{"compound": "Tl3TeBr", "space_group": "C2/m", "method": "GW (G0W0@HSE06)", "computed direct gap Eg,dir [eV]": 1.456}
{"compound": "PtGaSi", "space_group": "F-43m", "method": "DFT-LDA", "formation enthalpy [eV atom⁻¹]": -0.56}